{"compound": "Ta2WCo", "space_group": "Fm-3m", "method": "EAM (force field)", "Poisson's ratio (Hill average)": 0.356, "longitudinal speed of sound in a polycrystal [km/s]": 3.906, "transverse speed of sound in a polycrystal [km/s]": 1.847, "elastic Debye temperature [K]": 245.8}